First-principles data

Within r2SCAN meta-GGA, the recoil ejection of O from the surface of amorphous SiO2 with 1.4 free OH per nm² (kick along the outward normal to the O atom, which has 2 O-Si bonds to the surface and lies 0.64 Å below the highest atom, 1.45 nm² cell at 0 K) (remark: not checked against measurements; a learned potential made the glass) is found to have an energy required to fully detach neutral O without re-optimisation of any atomic positions of 9.28 eV.
Within LAK on r2SCAN geometries, an O atom (bonded to 3 In; 3.41 Å from the defect) at interstitial H (charge -1; as H on metal; nearest metals Ga at 1.8 Å, In at 2.0 Å, Zn at 2.3 Å, Ga at 2.9 Å and In at 3.2 Å) in amorphous InGaZnO4 (remark: such values missed their lab check; a learned potential made the glass; usually not the lowest form at this charge; includes a lasting rearrangement of the glass) is found to have a ¹⁷O quadrupole coupling C_Q (eQV_zz/h) of 4.23 MHz.
HfBe5 [P6/mmm] (r2SCAN structure) was studied in PBEsol + Boltzmann transport with a constant relaxation time (remark: the same calculation in r2SCAN missed its lab check on Hall coefficients for a constant mean free path), where its ordinary Hall effect (OHE) coefficient in a weak a-axis magnetic field at 295 K (negative for electrons) equals 6.96 ×10⁻¹⁰ m³/C, its initial slope dρ_H/dB of the ordinary Hall resistivity at 295 K for B ∥ c (negative if electron-like) equals 10.1 ×10⁻¹⁰ m³/C and its ordinary ⟨RH⟩ (295 K, B → 0, orientation average) equals 8.02 ×10⁻¹⁰ m³/C.
the gas-phase dissociative ionization e⁻ + Os(OH)3 → Os(OH)2⁺ + OH + 2 e⁻ was studied in PBE0-D3(BJ)//ωB97X-D3(BJ) (remark: not checked against measurements; includes a large, rough spin-orbit shift; a ground state's spin is unsure), where its 0 K thermochemical threshold energy equals 11.60 eV.
Within r2SCAN+rVV10, wurtzite GaN with Mg on 25% of the cation sites and Ta on 12.5% of the cation sites (stress-free, one quasi-random Ga30Mg12Ta6N48 cell, uniform polarization reversal through the layered hexagonal structure) (remark: not checked against measurements) is found to have an activation barrier for ferroelectric switching of 209.9 meV per formula unit, a ΔE(reversed − initial), same dopant site occupancy of 1.7 meV per formula unit and a Psp (half the switching charge along c) of 125.5 μC cm⁻².
Within GGA-PBEsol, P interstitial migration in β-gallium oxide [C2/m] (path: the lowest for long-range travel along one line, charge +3) (remark: not checked against measurements) is found to have a lowest eigenvalue of the saddle-point elastic dipole tensor relative to the orientation-averaged ground state (positive for lattice expansion) of -15.6 eV, a middle eigenvalue of ΔP = P_saddle − ⟨P_ground state⟩, with ⟨ ⟩ the average over orientations (positive for lattice expansion) of -10.6 eV and a maximum eigenvalue of the elastic dipole difference P_saddle − ⟨Pgs⟩, with ⟨ ⟩ the average over orientations (positive = expansive) of -1.2 eV.
Within r2SCAN+rVV10, a free-standing (110) film of 3 cation layers cut from rutile (P42/mnm) TiO2 (bare) (remark: not checked against measurements) is found to have a mid-film cation–anion polar displacement (in-plane magnitude) of 0.069 Å and a magnitude of the out-of-plane cation–anion polar displacement at the film center of 0.000 Å.
The reaction O-H* + Hf(NEtMe)4 → O-Hf(NEtMe)3* + HNEtMe (Hf(NEtMe)4 = tetrakis(ethylmethylamido)hafnium) at a full inhibitor layer of aniline (bound by aniline + OH* → C6H6N* + H2O; 4.2 per nm²) on a-HfO2 with a surface OH coverage of 6.7 per nm² (1.19 nm² cell, gas at 10 Pa) was studied in transition-state theory on optB88-vdW//r2SCAN+rVV10 (remark: not checked against measurements; a surface atom is drawn up, over an unknown barrier; one patch of a glass that a learned potential made; with estimated vibrations), where its kB T² d ln k_des/dT for the gaseous product at 250 °C equals 0.43 eV and its log10 of the rate coefficient for desorption of the gaseous product in s⁻¹ at 250 °C equals 12.4.
Substitutional S (S_Al) in the off-centre configuration in CuAl2 (copper dialuminide) [I4/mcm] was studied in LAK + defect scattering theory (remark: not checked against measurements), where its direction-averaged residual resistivity per atomic percent in the dilute limit equals 12.2 μΩ cm per at.%.
Within HSE06 hybrid DFT, the Al-N pair (Al_Ga–N_i) in hexagonal gallium nitride (charge +2, spin 1/2, about C1 symmetry, nucleus: Al with 4 N at 1.84 to 1.91 Å, part of the defect, 1.91 Å from the atom with the most spin) (remark: the isotropic part lacks core polarization) is found to have a smallest-magnitude principal value of the ²⁷Al hyperfine tensor of 2.86 MHz, a ²⁷Al principal hyperfine constant Aii (middle in magnitude) of 3.17 MHz and a largest-magnitude principal component of A(²⁷Al) of 12.5 MHz.
Within PBE0-D3(BJ), gaseous YCp3(py) (py: pyridine) is found to have a min. d(Y-C) (central atom–ligand) of 2.678 Å, a maximum Y-C distance between the central atom and its ligands of 2.748 Å, a r(Y-N) between the central atom and the ligand of 2.584 Å, an IAO partial charge of the central Y atom of 1.19 e and a net Bader charge on the Y center of 1.97 e.
the formation of Ti(NH)* and N(CH3)2* from Ti(N(CH3)2)(NH)* on TiN(100) terminated by both N and Ti atoms was studied in r2SCAN+rVV10//rev-vdW-DF2 (remark: the same calculation in rev-vdW-DF2 missed its lab check; an earlier saddle may be higher), where its intrinsic activation energy of the surface step, from the adsorbed reactant equals 1.79 eV.